Task: estimate the DFT-PBEsol result for Hf0.5Zr0.5O2 (polar orthorhombic, No. 29) doped with Ba and Nb on 6.25% and 12.5% of the cation sites respectively (cell and ions relaxed to zero stress, single Hf13Zr13Nb4Ba2O64 SQS cell, single-domain state, 1 along the long axis, 3 along P measured from the fluorite phase) (remark: not checked against measurements).
Answer: d33 -1.8 pm/V, d31 -5.3 pm/V, d32 -4.4 pm/V, d15 -4.5 pm/V, d24 8.5 pm/V and thin-film piezoelectric coefficient d33,f along c, substrate-clamped -4.89 pm/V

Task: estimate the r²SCAN+rVV10 on rescaled r²SCAN geometries result for one B atom captured by the Zr monovacancy in ZrSi2 (space group #63) (remark: not checked against measurements).
Answer: common logarithm of the vacancy content per matrix atom that puts half of the B in B–vacancy complexes at 100 °C -21.4, common logarithm of the vacancy content per matrix atom that puts half of the B in B–vacancy complexes at 400 °C -12.3 and common logarithm of the vacancy content per matrix atom that puts half of the B in B–vacancy complexes at 800 °C -8.1

Task: estimate the PBE0-D3(BJ)/SMD//B3LYP-D4 result for the splitting of Si(CH2SiH3)(OH)2-NHSiH3 (model cluster for SiCN) at its Si–N bond by the OH⁻ anion together with the N(CH3)4⁺ cation in aqueous medium (explicit solvation by 3 extra waters, 1 molar etchant in preassociated form, associative channel) (remark: this method missed its lab check).
Answer: G(product complex) − G(separated reactants) at 25 °C -36.8 kJ/mol

Q: What does PBEsol ΔSCF on r²SCAN+rVV10 geometries give for a C atom (in C3H7O2V; bonded to 3 H and C; one of 2 alike) of the adsorbed product of the step O-H* + O-VO(OiPr)2* → (O)2VO(OiPr)* + iPrOH (earlier: VO(OiPr)3 binds at O-H and loses OiPr as iPrOH) on a-SiO2 (4.1 OH/nm²) (surface coverage 0.69 nm⁻²) (remark: not checked against measurements; one small patch, and a learned potential made the glass; the surface is metastable, as it has a lower form; the product may have lower forms)?
A: The core-level C 1s binding-energy shift (relative to C bonded to 3 H and C in gaseous VO(OiPr)3) is 0.10 eV.